Simulation summary

We ran RPBE on an ordered alloy formed by replacing 1 out of every 2 Al atoms with B in AlN [P6<sub>3</sub>mc] (WZ structure, P3m1 AlBN<sub>2</sub> cell, charge state q = 0, B substituted on whole (0001) planes, tension ∥ [0001], other σ<sub>ij</sub> = 0) and found that its true tensile stress (at 1% tensile strain) is 5.58 GPa, its true tensile stress (at 2.5% tensile strain) is 13.7 GPa, its true tensile stress (at 5% tensile strain) is 26.2 GPa, its true tensile stress (at 7.5% tensile strain) is 36.8 GPa, its true tensile stress (at 10% tensile strain) is 44.6 GPa and its true tensile stress (at 12.5% tensile strain) is 49.1 GPa.
When cubic GaAs [F-43m] (tensile loading in the [221] direction, uniaxial stress state) is calculated with RPBE, the true tensile stress (at 15% tensile strain) is 9.71 GPa, the true tensile stress (at 15.8% tensile strain) is 9.74 GPa, the true tensile stress (at 17.5% tensile strain) is 9.59 GPa and the true tensile stress (at 20% tensile strain) is 8.60 GPa.
We ran RPBE on cubic SrTiO<sub>3</sub> [Pm-3m] (cubic perovskite structure, in tension along [111], other stresses relaxed) (remark: in r2SCAN the structure is unstable, or nearly so, even before it's strained) and found that its true tensile stress (at 15% tensile strain) is 29.9 GPa, its true tensile stress (at 17.5% tensile strain) is 33.4 GPa, its true tensile stress (at 20% tensile strain) is 36.6 GPa, its true tensile stress (at 22.5% tensile strain) is 39.4 GPa, its true tensile stress (at 25% tensile strain) is 41.9 GPa and its true tensile stress (at 27.5% tensile strain) is 44.0 GPa.
We ran RPBE on cubic Ge [Fd-3m] (stretched along [100] with all other stress components relaxed to a constant 8 GPa hydrostatic pressure, stress and strain in excess of their hydrostatic values) (remark: past the first instability in r2SCAN) and found that its true tensile stress (at 22.5% tensile strain) is 17.2 GPa, its true tensile stress (at 23.8% tensile strain) is 16.9 GPa and its true tensile stress (at 25% tensile strain) is 16.4 GPa.
We ran r²SCAN on cubic CoSi<sub>2</sub> [Fm-3m] (fluorite phase, constant 2 GPa hydrostatic tensile prestress, uniaxial tension along [111] with all other stresses relaxed, stress and strain measured from the prestressed state) (remark: the structure may change to another form before the highest stress) and found that its true tensile stress (at 9.4% tensile strain) is 12.5 GPa, its true tensile stress (at 10% tensile strain) is 12.5 GPa, its true tensile stress (at 12.5% tensile strain) is 16.7 GPa, its true tensile stress (at 15% tensile strain) is 21.1 GPa, its true tensile stress (at 17.5% tensile strain) is 25.1 GPa and its true tensile stress (at 20% tensile strain) is 28.4 GPa.
When trigonal SiO<sub>2</sub> [P3<sub>1</sub>21] (alpha-quartz form, loaded perpendicular to (0001), transverse cell dimensions held constant) is calculated with GGA-PBEsol, the true tensile stress (at 48% tensile strain) is 43.2 GPa.
When cubic Al [Fm-3m] (tensile loading in the [111] direction, uniaxial stress state) is calculated with GGA-PBEsol, the true tensile stress (at 1% tensile strain) is 0.94 GPa, the true tensile stress (at 2.5% tensile strain) is 2.26 GPa, the true tensile stress (at 5% tensile strain) is 4.21 GPa, the true tensile stress (at 7.5% tensile strain) is 5.89 GPa, the true tensile stress (at 10% tensile strain) is 7.33 GPa and the true tensile stress (at 12.5% tensile strain) is 8.53 GPa.
When an ordered alloy with As on 1 of 16 Si sites in Si [Fd-3m] (neutral Si15As cell of symmetry F-43m, in tension along [111], other stresses relaxed) is calculated with GGA-PBEsol, the true tensile stress (at 15% tensile strain) is 16.9 GPa, the true tensile stress (at 17.5% tensile strain) is 17.4 GPa, the true tensile stress (at 20% tensile strain) is 17.3 GPa, the true tensile stress (at 21.2% tensile strain) is 17.2 GPa and the true tensile stress (at 22.5% tensile strain) is 16.3 GPa.